Q: What does r2SCAN+D3(BJ) give for Ga2Al2As3P (space group Pm) (remark: doubtful: it includes the strain energy of another functional's geometry)?
A: The energy of mixing ΔE_mix (reference states: GaAlAs2 and GaAlP2, both in space group Pmc21) is 4.847 meV per atom.